Computed values

TASK predicts that an O vacancy close to the o-Hf0.5Zr0.5O2(100)/a-SiO2 heterointerface (4.4 Å deep in the a-SiO2 layer measured from interface 1, bonded to 2 Si) (remark: one site in one model; shallow levels aren't counted) has a q_stable at EF = E_VBM of orthorhombic Hf0.5Zr0.5O2 of 2 e and a most stable charge state for EF at the conduction band minimum of orthorhombic Hf0.5Zr0.5O2 of 0.00 e.